Computed values

Within r2SCAN+SOC, a W_V center in ZrVAg in P4/nmm (1 in 8) (remark: doubtful: it includes the strain energy of another functional's geometry) is found to have a substitution energy of -0.02 eV.
Zn substituting for Al in Mg4AlSn in P4/mmm (1 in 4) was studied in HSE06, where its electronic DOS in a window of about ±0.4 eV centered on the Fermi energy equals 0.278 states/eV per atom.
Within HISS, a Ga_Si center in Rh2AgSi in P4/mmm (1 in 8) is found to have an electronic DOS in a window of about ±0.4 eV centered on the Fermi energy of 0.324 states/eV per atom.
La2Au in Pnma was studied in WC (remark: doubtful: it includes the strain energy of another functional's geometry), where its ΔHf equals -0.51 eV per atom.
Within WC, Sr2Ni3 (10-10) in P-3m1 (3.5 Å film) is found to have an electronic DOS in a window of about ±0.2 eV centered on the Fermi energy of 0.993 states/eV per atom, a spin polarisation in the vicinity of the Fermi level of -36.50 % and a maximum atom-resolved spin moment of 0.597 μ_B.
LiO (11-20) in P-6m2 (6.2 Å film) was studied in PBEsol, where its valence band maximum below the vacuum level equals 3.68 eV.
Within PBEsol, a neutral O vacancy (next to 4 Zn) in MgCd2Zn2O5 in I-4m2 (50-atom cell, from the pure elements) is found to have a ΔEf of 3.76 eV.
Within r²SCAN, Ca2Mg6Y (11-20) in P6/mmm (13.6 Å film) is found to have a surface energy σ of 0.89 J/m2.
Within r²SCAN, Nb3Ga2C (001) in P4_132 (8.8 Å film) is found to have a mean nearest-neighbour (NN) spacing of 2.277 Å, a height difference between the highest and lowest nuclei in the film of 7.963 Å and a minimum atomic pair distance r_min of 1.957 Å.
Within HSE06, a slab cut parallel to the (010) plane of Ge3O4 (about 12 Å thick, with S for the outermost O) is found to have a calculated bandgap of 1.65 eV.
The (100) surface of AgVF6 in C2/m (7.8 Å film) was studied in HSEsol+SOC (remark: doubtful: it includes the strain energy of another functional's geometry), where its surface energy σ equals 0.06 J/m2.
CoPdNi4 in P3m1 was studied in EAM (force field), where its lowest zone-centre optic mode frequency (negative when imaginary) equals 57.77 cm-1.
Within r²SCAN, a V_Sc^× center (next to 1 As, 3 Bi and 2 P) in Sc4PAsBi2 in P2/m (32-atom cell) is found to have an average nearest-neighbor outward relaxation at the defect site of -0.039 Å and a maximum host-atom displacement of 0.250 Å.
An Ag_Mn center in HMnNiO3 in Cmc2_1 (1 in 4) was studied in PBEsol, where its substitution energy equals 3.89 eV.
A slab cut parallel to the (110) plane of Sc5GeS4 (about 12 Å thick ({210} on the underlying cubic axes), with In for the outermost Sc) was studied in r²SCAN, where its work function φ equals 4.41 eV.
A Hg_Ga center (site 2 of 2) in InGa2Al3Sb6 in Cm (1 in 6) was studied in mBEEF (remark: doubtful: it includes the strain energy of another functional's geometry), where its substitution energy equals 0.73 eV.
Sr3Al2Ge2 (010) in Immm (9.6 Å film) was studied in HISS, where its work function φ equals 3.24 eV.
Within PBEsol, Pb5CdS6 in P-3m1 is found to have a C13 of 49.64 GPa, a C33 of 90.36 GPa, a C44 of 38.71 GPa, a Poisson's ratio (Voigt–Reuss–Hill average) of 0.310, an aggregate compressional wave velocity VP of 3.650 km s⁻¹ and a vt (polycrystal) of 1.915 km s⁻¹.
A V_Ni^× center (site 2 of 4) in Ni9Zn2Sb in P4/mmm (48-atom cell) was studied in PBEsol, where its electronic DOS in a window of about ±0.4 eV centered on the Fermi energy equals 1.098 states/eV per atom, its spin polarisation in the vicinity of the Fermi level equals -27.24 %, its net magnetic moment of the simulation cell (spin only) equals 8.647 μ_B and its maximum atom-resolved spin moment equals 0.490 μ_B.
WCrFeAl in F-43m was studied in r²SCAN, where its a equals 5.891 Å.
CaNiCu4 in P-6m2 was studied in LDA, where its electronic DOS in a window of about ±0.4 eV centered on the Fermi energy equals 0.372 states/eV per atom.
Within r²SCAN, the (11-20) surface of SrMgZn2Ge2 in P-3m1 (8.6 Å film) is found to have a mean nearest-neighbour (NN) spacing of 2.666 Å, a height difference between the highest and lowest nuclei in the film of 6.671 Å and a minimum atomic pair distance r_min of 2.497 Å.
Within PBEsol, an As_P center in MgSnP2O8 in C2/m (1 in 6) is found to have a calculated largest spacing between adjacent energy levels near the Fermi level of 2.717 eV and a calculated electronic gap between occupied and empty levels of 2.717 eV.
Within r²SCAN, the (0001) surface of Mo3InS3 in P63/m (6.6 Å film) is found to have a surface energy σ of 1.03 J/m2.